Relaxed structures from a DFT study of InN (P63mc); wurtzite structure, in tension along [2-1-10]

They can include metastable forms, forms that only their symmetry keeps from distorting, and reference structures, such as a clean host or a free molecule. Many lattices were held, and may come from another functional.

The crystal (InN), relaxed in r2SCAN with its tensile strain held at 1% and its other strains free:
{"group": "Cmc2_1", "cell": {"a": 3.583, "b": 6.119, "c": 5.709}, "sites": [["In", "4a", 0, 0.1674, 0.0017], ["N", "4a", 0, 0.1681, 0.6213]]}

The crystal (InN), relaxed in r2SCAN with its tensile strain held at 2.5% and its other strains free:
{"group": "Cmc2_1", "cell": {"a": 3.636, "b": 6.082, "c": 5.687}, "sites": [["In", "4a", 0, 0.1683, 0.4974], ["N", "4a", 0, 0.1703, 0.8796]]}

The crystal (InN), relaxed in r2SCAN with its tensile strain held at 5% and its other strains free:
{"group": "Cmc2_1", "cell": {"a": 3.725, "b": 6.018, "c": 5.65}, "sites": [["In", "4a", 0, 0.1697, 0.4959], ["N", "4a", 0, 0.1742, 0.8811]]}

The crystal (InN), relaxed in r2SCAN with its tensile strain held at 7.5% and its other strains free:
{"group": "Cmc2_1", "cell": {"a": 3.813, "b": 5.952, "c": 5.609}, "sites": [["In", "4a", 0, 0.1713, 0.4943], ["N", "4a", 0, 0.1781, 0.8827]]}

The crystal (InN), relaxed in r2SCAN with its tensile strain held at 10% and its other strains free:
{"group": "Cmc2_1", "cell": {"a": 3.902, "b": 5.881, "c": 5.566}, "sites": [["In", "4a", 0, 0.1729, 0.4928], ["N", "4a", 0, 0.1822, 0.8842]]}

The crystal (InN), relaxed in r2SCAN with its tensile strain held at 12.5% and its other strains free:
{"group": "Cmc2_1", "cell": {"a": 3.991, "b": 5.806, "c": 5.519}, "sites": [["In", "4a", 0, 0.1744, 0.4912], ["N", "4a", 0, 0.1867, 0.8858]]}

The crystal (InN), relaxed in r2SCAN with its tensile strain held at 15% and its other strains free:
{"group": "Cmc2_1", "cell": {"a": 4.079, "b": 5.727, "c": 5.47}, "sites": [["In", "4a", 0, 0.1764, 0.4895], ["N", "4a", 0, 0.1911, 0.8875]]}

The crystal (InN), relaxed in r2SCAN with its tensile strain held at 17.5% and its other strains free:
{"group": "Cmc2_1", "cell": {"a": 4.168, "b": 5.641, "c": 5.414}, "sites": [["In", "4a", 0, 0.1787, 0.4876], ["N", "4a", 0, 0.1959, 0.8894]]}

The crystal (InN), relaxed in r2SCAN with its tensile strain held at 20% and its other strains free:
{"group": "Cmc2_1", "cell": {"a": 4.257, "b": 5.508, "c": 5.324}, "sites": [["In", "4a", 0, 0.1843, 0.484], ["N", "4a", 0, 0.2022, 0.893]]}

The crystal (InN), relaxed in r2SCAN with its tensile strain held at 18.7% and its other strains free:
{"group": "Cmc2_1", "cell": {"a": 4.211, "b": 5.578, "c": 5.37}, "sites": [["In", "4a", 0, 0.1813, 0.0141], ["N", "4a", 0, 0.1989, 0.6089]]}

The crystal (InN), relaxed in PBEsol with its tensile strain held at 1% and its other strains free:
{"group": "Cmc2_1", "cell": {"a": 3.571, "b": 6.1, "c": 5.698}, "sites": [["In", "4a", 0, 0.3327, 0.5015], ["N", "4a", 0, 0.3318, 0.1215]]}

The crystal (InN), relaxed in PBEsol with its tensile strain held at 2.5% and its other strains free:
{"group": "Cmc2_1", "cell": {"a": 3.624, "b": 6.063, "c": 5.677}, "sites": [["In", "4a", 0, 0.1682, 0.0024], ["N", "4a", 0, 0.1704, 0.6206]]}

The crystal (InN), relaxed in PBEsol with its tensile strain held at 5% and its other strains free:
{"group": "Cmc2_1", "cell": {"a": 3.713, "b": 5.998, "c": 5.639}, "sites": [["In", "4a", 0, 0.3303, 0.5039], ["N", "4a", 0, 0.3257, 0.1191]]}

The crystal (InN), relaxed in PBEsol with its tensile strain held at 7.5% and its other strains free:
{"group": "Cmc2_1", "cell": {"a": 3.801, "b": 5.932, "c": 5.6}, "sites": [["In", "4a", 0, 0.3289, 0.5054], ["N", "4a", 0, 0.3216, 0.1176]]}

The crystal (InN), relaxed in PBEsol with its tensile strain held at 10% and its other strains free:
{"group": "Cmc2_1", "cell": {"a": 3.89, "b": 5.86, "c": 5.557}, "sites": [["In", "4a", 0, 0.1722, 0.0069], ["N", "4a", 0, 0.183, 0.6161]]}

The crystal (InN), relaxed in PBEsol with its tensile strain held at 12.5% and its other strains free:
{"group": "Cmc2_1", "cell": {"a": 3.978, "b": 5.787, "c": 5.513}, "sites": [["In", "4a", 0, 0.3259, 0.5085], ["N", "4a", 0, 0.3129, 0.1145]]}

The crystal (InN), relaxed in PBEsol with its tensile strain held at 15% and its other strains free:
{"group": "Cmc2_1", "cell": {"a": 4.066, "b": 5.707, "c": 5.465}, "sites": [["In", "4a", 0, 0.3239, 0.5101], ["N", "4a", 0, 0.3084, 0.1129]]}

The crystal (InN), relaxed in PBEsol with its tensile strain held at 17.5% and its other strains free:
{"group": "Cmc2_1", "cell": {"a": 4.155, "b": 5.619, "c": 5.411}, "sites": [["In", "4a", 0, 0.3219, 0.9881], ["N", "4a", 0, 0.3033, 0.3889]]}

The crystal (InN), relaxed in PBEsol with its tensile strain held at 21.25% and its other strains free:
{"group": "Cmc2_1", "cell": {"a": 4.287, "b": 5.394, "c": 5.285}, "sites": [["In", "4a", 0, 0.3123, 0.9831], ["N", "4a", 0, 0.2928, 0.3939]]}

The crystal (InN), relaxed in PBEsol with its tensile strain held at 18.2% and its other strains free:
{"group": "Cmc2_1", "cell": {"a": 4.179, "b": 5.578, "c": 5.387}, "sites": [["In", "4a", 0, 0.18, 0.0129], ["N", "4a", 0, 0.1985, 0.6101]]}

The crystal (InN), relaxed in PBEsol with its tensile strain held at 18.89% and its other strains free:
{"group": "Cmc2_1", "cell": {"a": 4.204, "b": 5.539, "c": 5.371}, "sites": [["In", "4a", 0, 0.1813, 0.0134], ["N", "4a", 0, 0.2005, 0.6096]]}

The crystal (InN), relaxed in PBEsol with its tensile strain held at 20% and its other strains free:
{"group": "Cmc2_1", "cell": {"a": 4.243, "b": 5.476, "c": 5.339}, "sites": [["In", "4a", 0, 0.1839, 0.0147], ["N", "4a", 0, 0.2034, 0.6083]]}

The crystal (InN), relaxed in RPBE with its tensile strain held at 1% and its other strains free:
{"group": "Cmc2_1", "cell": {"a": 3.646, "b": 6.23, "c": 5.822}, "sites": [["In", "4a", 0, 0.1672, 0.0014], ["N", "4a", 0, 0.168, 0.6216]]}

The crystal (InN), relaxed in RPBE with its tensile strain held at 2.5% and its other strains free:
{"group": "Cmc2_1", "cell": {"a": 3.7, "b": 6.196, "c": 5.802}, "sites": [["In", "4a", 0, 0.168, 0.0022], ["N", "4a", 0, 0.1701, 0.6208]]}

The crystal (InN), relaxed in RPBE with its tensile strain held at 5% and its other strains free:
{"group": "Cmc2_1", "cell": {"a": 3.791, "b": 6.137, "c": 5.769}, "sites": [["In", "4a", 0, 0.169, 0.0035], ["N", "4a", 0, 0.1737, 0.6195]]}

The crystal (InN), relaxed in RPBE with its tensile strain held at 7.5% and its other strains free:
{"group": "Cmc2_1", "cell": {"a": 3.881, "b": 6.077, "c": 5.734}, "sites": [["In", "4a", 0, 0.1698, 0.0047], ["N", "4a", 0, 0.1775, 0.6183]]}

The crystal (InN), relaxed in RPBE with its tensile strain held at 10% and its other strains free:
{"group": "Cmc2_1", "cell": {"a": 3.971, "b": 6.014, "c": 5.697}, "sites": [["In", "4a", 0, 0.1708, 0.4942], ["N", "4a", 0, 0.1812, 0.8828]]}

The crystal (InN), relaxed in RPBE with its tensile strain held at 12.5% and its other strains free:
{"group": "Cmc2_1", "cell": {"a": 4.061, "b": 5.95, "c": 5.66}, "sites": [["In", "4a", 0, 0.1716, 0.0068], ["N", "4a", 0, 0.1851, 0.6162]]}

The crystal (InN), relaxed in RPBE with its tensile strain held at 15% and its other strains free:
{"group": "Cmc2_1", "cell": {"a": 4.152, "b": 5.883, "c": 5.622}, "sites": [["In", "4a", 0, 0.1726, 0.0079], ["N", "4a", 0, 0.1889, 0.6151]]}

The crystal (InN), relaxed in RPBE with its tensile strain held at 17.5% and its other strains free:
{"group": "Cmc2_1", "cell": {"a": 4.242, "b": 5.812, "c": 5.583}, "sites": [["In", "4a", 0, 0.1739, 0.4911], ["N", "4a", 0, 0.1928, 0.8859]]}

The crystal (InN), relaxed in RPBE with its tensile strain held at 20% and its other strains free:
{"group": "Cmc2_1", "cell": {"a": 4.332, "b": 5.732, "c": 5.542}, "sites": [["In", "4a", 0, 0.1754, 0.0101], ["N", "4a", 0, 0.1969, 0.6129]]}

The crystal (InN), relaxed in RPBE with its tensile strain held at 23.75% and its other strains free:
{"group": "Cmc2_1", "cell": {"a": 4.468, "b": 5.534, "c": 5.457}, "sites": [["In", "4a", 0, 0.1822, 0.0128], ["N", "4a", 0, 0.2058, 0.6102]]}

The crystal (InN), relaxed in RPBE with its tensile strain held at 22.5% and its other strains free:
{"group": "Cmc2_1", "cell": {"a": 4.422, "b": 5.605, "c": 5.492}, "sites": [["In", "4a", 0, 0.1795, 0.0116], ["N", "4a", 0, 0.2026, 0.6114]]}
